DFT results

The reaction O-[C3H9Si]* + ZrCl4 → O-ZrCl3* + [C3H9Si]Cl at a full inhibitor layer of (dimethylamino)trimethylsilane (bound by SiMe3(NMe2) + H* → SiC3H9* + C2H7N; 2.5 per nm²), less one molecule per cell, on a-HfO2 (6.7 OH/nm²) (cell footprint 1.19 nm², gas pressure set to 10 Pa) was studied in transition-state theory on r²SCAN+rVV10 (remark: not checked against measurements; one patch of a glass that a learned potential made; with estimated vibrations), where its log10 of the prefactor of the reaction from the adsorbed state in s⁻¹ (250 °C) equals 13.1 and its log10 of the rate constant of the reaction from the adsorbed state in s⁻¹ (250 °C) equals -9.2.
Within r²SCAN+rVV10, the reaction Cu(dmap)2 → C10H23CuN2O2* + H* (by C-H scission, with the H going to the surface's N; Cu(dmap)2 = bis(1-dimethylamino-2-propoxo)copper) on pristine TiN(100) (lateral cell area: 1.78 nm²) is found to have a Bader charge of the reacting Ti atom at the transition state of 1.87 e, a Bader charge of the reacting N atom at the transition state of -1.72 e, a Bader charge of the reacting C atom at the transition state of -0.37 e and a Bader charge of the reacting H atom at the transition state of 0.35 e.
Within transition-state theory on ωB97M-V//r²SCAN+rVV10, the reaction Ru(EtCp)2 → RuC14H17* + H* (Ru(EtCp)2 = bis(ethylcyclopentadienyl)ruthenium) at a full inhibitor layer of (dimethylamino)trimethylsilane (bound by SiMe3(NMe2) → SiC3H9* + C2H6N*; 0.7 per nm²) on dried amorphous SiO2 surface exposing strained Si sites (free OH density 1.4 nm⁻²) (cell footprint 1.45 nm², gas pressure set to 10 Pa) (remark: not checked against measurements; an unconfirmed saddle; one patch of a glass that a learned potential made; the product can fall back, so it assumes a further step that takes 1 s; the slab has a lower form; with estimated vibrations) is found to have a log10 of the net rate per site in s⁻¹, ignoring competing reactions (150 °C) of -17.2, a log10 of the net rate per site in s⁻¹, ignoring competing reactions (250 °C) of -14.8 and a log10 of the net rate per site in s⁻¹, ignoring competing reactions (350 °C) of -14.6.